Calculated properties

| Crystal | Symmetry | measured | Functional | Remark | Formation energy per atom [eV atom⁻¹] |
|---|---|---|---|---|---|
| orthorhombic Ba2Cu2OS3 | Fmmm, orthorhombic | - | DFT-HSE06 | - | -1.16 |
| cubic Cu2HfIn | Fm-3m, cubic | - | DFT-PBEsol | - | -0.20 |
| triclinic Mg3S5SeZn3 | P1, triclinic | - | DFT-r2SCAN | - | -1.28 |
| cubic Ba2INaO6 | Fm-3m, cubic | - | MACE-MPA-0 (machine-learned potential) | - | -1.97 |
| monoclinic Au7Pd3 | C2/m, monoclinic | - | AM05 | doubtful: it includes the strain energy of another functional's geometry | -0.08 |
| BaMgAg | I4/mmm | - | DFT-HSE06 | doubtful: it includes the strain energy of another functional's geometry | -0.18 |
| monoclinic Mg5OSn2Sr | Cm, monoclinic | - | DFT-r2SCAN | - | -0.69 |
| orthorhombic BaO4U | Pbcm, orthorhombic | formation enthalpy -1997.1 kJ/mol | SCAN+rVV10 | - | -3.51 |